HSE06 on r2SCAN geometries gives a Ga atom (neighbours O at 1.84, 1.84, 1.85 and 1.87 Å; nearest metal Ga at 3.18 Å; 3.1 Å from the defect) at interstitial H (charge 0; as H on metal; nearest metals Zn at 1.7 Å, Zn at 2.0 Å, Ga at 3.0 Å, Ga at 3.1 Å and Ga at 3.1 Å) in amorphous Ga-Zn oxide (Ga:Zn = 1:1) (remark: a learned potential made the glass; this form is never the stable one in HSE06) a s-projected atomic spin population (PAW sphere) of -0.001 electrons, a p-projected spin density integrated over the atomic PAW sphere of 0.000 electrons and a spin-up minus spin-down d occupation in the atom's PAW sphere of 0.000 electrons.